DFT results

RPBE//r2SCAN+rVV10 run on α-SiO2 (cristobalite) (101) with 4.9 surface Si-CH3 moieties per nm², etch step (*O)3Si(CH3) + HF(g) + HF(g) → (*O)2SiF(CH3) + *OH + HF(g) (HF breaking the Si-O back bond, with a second HF as the proton's relay), 1.63 nm² surface cell (remark: not checked against measurements; a better way to the gas may need less) finished: desorption energy of the gas-phase product = -0.06 eV
rev-vdW-DF2//r2SCAN+rVV10 run on amorphous Si3N4 with 4.3 NH2 and 4.3 NH per nm², etch step (*N)2SiF2 + HF(g) + HF(g) → (*N)SiF3 + *NH + HF(g) (HF breaking the Si-N back bond, with a second HF as the proton's relay; once the site has reacted with 1 HF), at the Si that starts bonded to F at 1.59, F at 1.60, N at 1.71 and N at 1.73 Å, whose 1.71 Å bond breaks, 1.16 nm² cell (remark: not checked against measurements; a better way to the gas may need less; its edge-sharing tetrahedra may be unusually reactive; one patch of a glass that a learned potential made; one site of one small amorphous model; the surface is metastable, as it has a lower form) finished: desorption energy of the gas-phase product = 0.43 eV
r2SCAN+rVV10 run on chlorinated α-Al2O3(0001) with 5.1 terminal Cl and 5.1 bridging OH per nm², reaction O-H* + HfCl4 → O-HfCl3* + HCl (first ligand exchange), 1.37 nm² supercell (remark: not checked against measurements; includes a rearrangement after desorption) finished: gaseous product desorption energy = -0.21 eV